Simulation summary

Task: estimate the TASK result for a near-interface oxygen interstitial in a-Al2O3/bixbyite-In2O3(001) (2.7 Å into the amorphous Al2O3 from interface 2, bonded to 1 Al + 1 In + 1 O at charge +2, bonded to 3 Al at charge -2) (remark: one site in one model; a metastable level in HSE06; the defect moves or rebonds away from this site; not converged with the cell's size; its depth differs with its charge; the same calculation in HSE06 missed its lab check).
Answer: E_V-referenced ε(-1/-2) of bixbyite In2O3 1.90 eV